Crystal; Symmetry; Case; Theory; Atomic volume [Å³/atom]
Ti₂Ta₂Nb₂C₃; #12; (001)-plane biaxial strain: +0.75%; SevenNet-0 (machine-learned potential); 14
Zr3TiO8; P-43m; -; hybrid DFT (HSE06); 11
Mn₃Sn; #194; pressurized to 6 GPa; DFT (PBEsol); 13
Mg₂Sc₃MnS₈; #166; -; DFT (PBEsol); 21